{"compound": "Ag₂NaNbSe₄", "space_group": "I-42m, no. 121", "system": "lattice parameters set to K₂NaNbSe₄ values", "method": "r2SCAN", "remark": "without LO-TO splitting", "maximum zone-center phonon frequency (no LO-TO splitting) [cm⁻¹]": 270}